Calculated properties

TaSi2 (Cmcm) by MACE-MPA-0 (machine-learned potential) => lowest optical phonon frequency at Γ (imaginary shown as negative) 81.71 cm-1
half-Heusler MgAgSb by r²SCAN => EPC constant λ 0.183, 300 K electron mean free path 16.07 nm